Calculated properties

* RuCo2IrRh2Al6 in Pmm2, Pmm2 order with 17% unlike pairs: HSEsol (remark: doubtful: it includes the strain energy of another functional's geometry) configurational energy relative to the ordered Pmm2 structure containing 33% unlike pairs -29.04 meV atom⁻¹